Simulation summary

r2SCAN run on ordered Hf0.5Zr0.5IrSb (P-4m2, tetragonal) finished: bulk modulus K = 166 GPa
r2SCAN run on Sr3SiN3 (R-3, rhombohedral) finished: bulk modulus K = 74 GPa
r2SCAN run on Li3DyAs2 (P-3m1) finished: bulk modulus K = 59 GPa
r2SCAN+rVV10 run on ZB indium monoarsenide finished: bulk modulus K = 60 GPa; vs lab value: bulk modulus = 59.1 GPa (300 K, average of literature values)
r2SCAN run on Ti3AlB4N2 (P63/mmc, hexagonal) finished: bulk modulus K = 266 GPa
r2SCAN run on V4Mn3Co (Im-3m, cubic) finished: bulk modulus K = 56 GPa
r2SCAN run on YMnFeO4 (P21/c, monoclinic) finished: bulk modulus K = 139 GPa
r2SCAN run on Hf3GeSi5 (F222) finished: bulk modulus K = 138 GPa